{"formula": "MnPt4Ni5 intermetallic", "sg": "P4/m", "xc": "v2-sregTM", "magnetic moment [μB per atom]": 0.82}
{"formula": "Ag3ReF7", "sg": "Cm", "xc": "SevenNet-0 (machine-learned potential)", "volume [Å³ per atom]": 16.4}
{"formula": "CoPdZrSi2 (cobalt palladium zirconium silicide)", "sg": "F222", "xc": "OFR2", "density of states within about 0.4 eV of the Fermi level [states/eV per atom]": 0.620}
{"formula": "Pb5SnS5Se", "sg": "Pm", "case": "-2% uniaxial strain parallel to [100]", "xc": "DFT-PBEsol", "energy relative to the unstrained cell [meV/atom]": 2.054, "uniaxial stress, positive in tension [GPa]": -1.205}
{"formula": "Cs2RbAsF6", "sg": "Fm-3m", "xc": "evGW@r²SCAN", "onset of strong absorption (10 per μm) [eV]": 7.935, "reflectance at 589 nm [%]": 4.088, "refractive index at 589 nm": 1.507, "extinction coefficient at 589 nm": 0.000, "refractive index at 193 nm": 1.651, "extinction coefficient at 193 nm": 0.000}
{"formula": "B27 iron monoboride", "xc": "PET-OMat-S (machine-learned potential)", "shear modulus (Hill average) [GPa]": 143.0, "Young's modulus (Hill average) [GPa]": 360.0, "Poisson's ratio (Hill average)": 0.259, "longitudinal speed of sound in a polycrystal [km/s]": 7.955, "transverse speed of sound in a polycrystal [km/s]": 4.537, "elastic Debye temperature [K]": 751.6, "measured": "Young's modulus = 600 GPa (orthorhombic), Poisson's ratio = 0.15"}
{"formula": "Hf2TaTiCr8 intermetallic", "sg": "P-4m2", "xc": "DFT-r2SCAN", "volume [Å³ per atom]": 14.0}
{"formula": "Ta2InSe2S2", "sg": "Cc", "case": "Cc order with 57% unlike pairs", "xc": "PET-OMat-S (machine-learned potential)", "energy relative to the Imm2 order [meV/atom]": 5.722}
{"formula": "CdAg3 intermetallic", "sg": "Pm-3m", "xc": "DFT-r2SCAN", "density of states within about 0.2 eV of the Fermi level [states/eV per atom]": 0.261, "mean Fermi velocity [10⁵ m/s]": 13.35}
{"formula": "HfNi6Zn", "sg": "P-6m2", "xc": "DFT-r2SCAN", "volume [Å³ per atom]": 11.9}
{"formula": "KNi2Te2 (potassium nickel telluride)", "sg": "I4/mmm", "xc": "DFT-PBEsol", "density [g/cm³]": 5.958, "mean distance to the nearest neighbour [Å]": 2.700, "lattice constant a [Å]": 4.045, "lattice constant c [Å]": 14.03, "mean distance from the Te site to its 4 nearest neighbours [Å]": 2.496}
{"formula": "HfZrCo2B6 (hafnium zirconium cobalt boride)", "sg": "C2/m", "xc": "DFT-PBEsol", "volume [Å³ per atom]": 9.1}
{"formula": "Sr2CoSbO6", "sg": "I4/m", "xc": "DFT-PBEsol", "remark": "not the ground state", "magnetic moment [μB per atom]": 0.32}
{"formula": "W2N (ditungsten nitride)", "sg": "P-31m", "xc": "DFT-PBEsol", "volume [Å³ per atom]": 12.1}
{"formula": "Ca4BiS2Cl", "sg": "I4/mmm", "xc": "DFT-r2SCAN", "hole mass (harmonic mean over directions) [m_e]": 0.419, "shear modulus (Hill average) [GPa]": 30.46, "Young's modulus (Hill average) [GPa]": 74.71, "elastic constant C11 [GPa]": 105.3, "elastic constant C12 [GPa]": 17.61}
{"formula": "PdNi2Cu2In", "sg": "P3m1", "xc": "DFT-r2SCAN", "formation energy [eV per atom]": -0.04}